## IrTiSi2 [Pmn21, No. 31]
DFT (PBE) results
formation energy: -0.56 eV/atom

## Mg6S4SeTe [P3m1, No. 156]
HSEsol results
computed band gap: 1.96 eV

## GeC2O6 [C222]
SevenNet-0 (machine-learned potential) results
remark: without LO-TO splitting
highest zone-center phonon: 1127 cm-1

## TaNbP2 [Pmm2]
PET-MAD-S 1.6 (machine-learned potential) results
volume: 15.9 Å³/atom